| Formula | Space group | Method | Remark | co-adsorption energy of neighbouring N₂ fragments from a machine-learning interatomic potential at its own optimised geometries [eV] |
|---|---|---|---|---|
| (001)-oriented EuCo₅P₃ surface | Cmcm, No. 63 | PET-MAD, on structures that it relaxed and DFT didn't | on (001), next to Co, Eu and P | 0.15 |
| (001)-oriented TaWB₂ surface | Pmmn, No. 59 | PET-MAD, on structures that it relaxed and DFT didn't | on the first side of (001), next to B and Ta | -2.75 |